DFT results

Calculations on Cd substituting for In in La3InO6 in Cmc21 (1 in 4) with vdW-DF-cx yield a cell spin magnetic moment of 1 Bohr magnetons and a largest atomic spin magnetic moment of 0.498 Bohr magnetons.

With r2SCAN+D3(BJ), we obtain for a Sn<sub>Sb</sub> center in Al<sub>6</sub>As<sub>5</sub>Sb in R3 (1 in every 4 substituted) (remark: doubtful) a cell spin magnetic moment of 0.500 Bohr magnetons and a largest atomic spin magnetic moment of 0.065 Bohr magnetons.

Calculations on a V<sub>Cd</sub>[0] center (site 4 of 4) in Hg<sub>2</sub>Cd<sub>4</sub>S<sub>5</sub>Se in P3m1 (36-site supercell) with r²SCAN (remark: doubtful: the moment doesn't fit the electron count, so bands are partly filled on this k-mesh) yield a cell spin magnetic moment of 0.987 Bohr magnetons and a largest atomic spin magnetic moment of 0.145 Bohr magnetons.

Calculations on a Li<sub>i</sub>[0] center in TlKRb<sub>2</sub>I<sub>4</sub> in P2/m (32-site supercell) with r²SCAN yield a cell spin magnetic moment of 1 Bohr magnetons and a largest atomic spin magnetic moment of 0.218 Bohr magnetons.

Calculations on a neutral Ga-on-Se antisite (site 6 of 6) in In7GaTe2Se6 in P3m1 (48-atom cell) with r2SCAN+rVV10 yield a cell spin magnetic moment of 1 Bohr magnetons and a largest atomic spin magnetic moment of 0.181 Bohr magnetons.

Calculations on an In<sub>Cd</sub> center in ordered Mg<sub>0.4</sub>Cd<sub>0.4</sub>Zn<sub>0.2</sub>Te in I-4m2 (25% In doping) with r²SCAN (remark: doubtful: the moment doesn't fit the electron count, so bands are partly filled on this k-mesh) yield a cell spin magnetic moment of 0.750 Bohr magnetons and a largest atomic spin magnetic moment of 0.185 Bohr magnetons.

Calculations on a Cl<sub>O</sub> center in AgNCO in P2<sub>1</sub>/m (1 in every 8 substituted) with optB88-vdW (remark: doubtful: the moment doesn't fit the electron count, so bands are partly filled on this k-mesh) yield a cell spin magnetic moment of 0.799 Bohr magnetons and a largest atomic spin magnetic moment of 0.133 Bohr magnetons.

With GGA-PBEsol, we obtain for a V<sub>Sr</sub>[0] center in TaCrSr<sub>2</sub>O<sub>6</sub> in I4/m (30-site supercell) (remark: not the ground state) a cell spin magnetic moment of 7 Bohr magnetons and a largest atomic spin magnetic moment of 1.979 Bohr magnetons.

With GGA-PBEsol, we obtain for a Fe<sub>Mg</sub> center in MgC<sub>2</sub> in P4<sub>2</sub>/mnm (1 in every 16 substituted) a cell spin magnetic moment of 2 Bohr magnetons and a largest atomic spin magnetic moment of 1.867 Bohr magnetons.

With r²SCAN, we obtain for a V<sub>Zn</sub>[0] center (site 1 of 4) in ordered Mg<sub>0.375</sub>Hg<sub>0.125</sub>Zn<sub>0.5</sub>Te in P3m1 (48-site supercell) (remark: doubtful: the moment doesn't fit the electron count, so bands are partly filled on this k-mesh) a cell spin magnetic moment of 1.535 Bohr magnetons and a largest atomic spin magnetic moment of 0.179 Bohr magnetons.

Calculations on an Y<sub>Ta</sub> center in cubic perovskite TaKO<sub>3</sub> (1 in every 7 substituted) with r²SCAN yield a cell spin magnetic moment of 2 Bohr magnetons and a largest atomic spin magnetic moment of 0.112 Bohr magnetons.

Calculations on an Al<sub>i</sub>[0] center in Al<sub>4</sub>In<sub>2</sub>P<sub>5</sub>Sb in P3m1 (36-site supercell) with BLYP (remark: doubtful) yield a cell spin magnetic moment of 0.002 Bohr magnetons and a largest atomic spin magnetic moment of 0.000 Bohr magnetons.

Calculations on a Bi<sub>Se</sub> center in Al<sub>2</sub>Se<sub>2</sub>Te in I4<sub>1</sub>md (1 in every 16 substituted) with r²SCAN yield a cell spin magnetic moment of 1 Bohr magnetons and a largest atomic spin magnetic moment of 0.204 Bohr magnetons.

With r²SCAN, we obtain for Cu substituting for Cd in AgCd2GaS4 in Pmn21 (1 in 8) a cell spin magnetic moment of 0.999 Bohr magnetons and a largest atomic spin magnetic moment of 0.339 Bohr magnetons.

Calculations on a Te<sub>I</sub> center (5-fold site) in SnKFI<sub>2</sub> in P2<sub>1</sub>/m (1 in every 12 substituted) with rVV10 (remark: doubtful: the moment doesn't fit the electron count, so bands are partly filled on this k-mesh) yield a cell spin magnetic moment of 0.663 Bohr magnetons and a largest atomic spin magnetic moment of 0.235 Bohr magnetons.

With GGA-PBEsol, we obtain for a Ta<sub>Sr</sub> center in NaCl-type SrO (1 in every 16 substituted) (remark: doubtful) a cell spin magnetic moment of 0.388 Bohr magnetons and a largest atomic spin magnetic moment of 0.088 Bohr magnetons.

With GGA-PBEsol, we obtain for a V<sub>Te</sub>[0] center in LaCsTe<sub>2</sub> in P6<sub>3</sub>/mmc (32-site supercell) (remark: doubtful: the moment doesn't fit the electron count, so bands are partly filled on this k-mesh) a cell spin magnetic moment of 1.333 Bohr magnetons and a largest atomic spin magnetic moment of 0.103 Bohr magnetons.

Calculations on Cu substituting for Pt in Cs2PtF6 in Fm-3m (1 in 4) with GGA-PBEsol (remark: doubtful: the moment doesn't fit the electron count, so bands are partly filled on this k-mesh) yield a cell spin magnetic moment of 1.489 Bohr magnetons and a largest atomic spin magnetic moment of 0.774 Bohr magnetons.

With GGA-PBEsol, we obtain for a Ga<sub>As</sub>[0] center (site 4 of 6) in Ga<sub>5</sub>In<sub>2</sub>As<sub>6</sub>Sb in R3m (42-site supercell) (remark: doubtful: it relaxed to a cell whose proportions differ from the given one's by over 8%) a cell spin magnetic moment of 0.153 Bohr magnetons and a largest atomic spin magnetic moment of 0.017 Bohr magnetons.

Calculations on a Rb<sub>Sr</sub> center (6-fold site) in Sr<sub>3</sub>SiO<sub>5</sub> in P4/ncc (1 in every 12 substituted) with r2SCAN+D4 (remark: doubtful: the moment doesn't fit the electron count, so bands are partly filled on this k-mesh) yield a cell spin magnetic moment of 0.586 Bohr magnetons and a largest atomic spin magnetic moment of 0.370 Bohr magnetons.

Calculations on Fe substituting for Ni in Rb2CdNiF6 in Fm-3m (1 in 4) with TM (remark: not the ground state) yield a cell spin magnetic moment of 10 Bohr magnetons and a largest atomic spin magnetic moment of 3.741 Bohr magnetons.

With GGA-PBEsol, we obtain for a S<sub>Cl</sub> center in YK<sub>3</sub>Cl<sub>6</sub> in R-3 (1 in every 24 substituted) a cell spin magnetic moment of 1 Bohr magnetons and a largest atomic spin magnetic moment of 0.690 Bohr magnetons.

With r2SCAN+D3(BJ)-ATM, we obtain for a V<sub>P</sub>[0] center (site 2 of 4) in Al<sub>4</sub>CdP<sub>4</sub>Se in R3m (40-site supercell) (remark: doubtful: the moment doesn't fit the electron count, so bands are partly filled on this k-mesh) a cell spin magnetic moment of 0.778 Bohr magnetons and a largest atomic spin magnetic moment of 0.077 Bohr magnetons.

Calculations on an Au<sub>Ni</sub> center in VNi<sub>2</sub>PO<sub>7</sub> in Cm (1 in every 6 substituted) with r2SCAN+rVV10 yield a cell spin magnetic moment of 11 Bohr magnetons and a largest atomic spin magnetic moment of 1.710 Bohr magnetons.